Computed values

SnZrBa2O6 (No. 225), +1.2% shear, axes [001] and [110] by DFT (PBEsol) (remark: doubtful) => electron effective mass 0.46 electron masses
h-BN, ε_biax = +2% in the (0001) plane, all other strains zero by BLYP => electron effective mass 0.52 electron masses
Ag3AsSe3 (No. 161), ε_biax = +2.25% in the (0001) plane by DFT (PBEsol) (remark: doubtful: the gap is so narrow that the bands may be inverted) => electron effective mass 0.20 electron masses
ordered InSe0.5S0.5 (No. 31) by RPBE+D3 => electron effective mass 0.27 electron masses